formula, symmetry, theory, result, measured
PtAsP, P2₁3, r²SCAN, density ρ 9.90 g/cc; energy relative to competing phases 17 meV atom⁻¹; cohesive energy 4.65 eV atom⁻¹, -
Ba₅P₂Br₄, C2/m, r²SCAN, density ρ 3.92 g/cc; energy relative to competing phases 48 meV atom⁻¹; cohesive energy 4.02 eV atom⁻¹, -
Sr4FeOS4, R-3m, r²SCAN, density ρ 3.82 g/cc; energy relative to competing phases 78 meV atom⁻¹; cohesive energy 4.83 eV atom⁻¹, -
TiO2, Im-3m, r²SCAN+U, density ρ 1.54 g/cc; energy relative to competing phases 158 meV atom⁻¹, TiO2 (phase not stated): density = 4.23 g/cm³ (fully dense)